{"compound": "Ru2MoHf3", "space_group": "P4/mmm, tetragonal", "method": "MACE-MPA-0 (machine-learned potential)", "lowest optical phonon at the zone centre (negative if imaginary) [cm⁻¹]": 66.82}